Computed values

PBEsol gives the (100) surface of BeZnSn2As4 in I-4 (8.6 Å film) an E_surf of 0.8 J/m^2.

PBEsol predicts that the point defect P_S (site 1 of 3) in BeLa3LuS7 in P63, hexagonal (site fraction 1/14) (remark: doubtful) has a total magnetic moment per cell of 0.980 Bohr magnetons.

PBEsol predicts that BaSe2S in P-421m, tetragonal has an incompressibility of 36 GPa.

MS1 gives the (10-10) surface of TaReSi in P-62m, hexagonal (film thickness 11.8 Å) a density of states within about 0.2 eV of the Fermi energy of 0.366 states/eV per atom.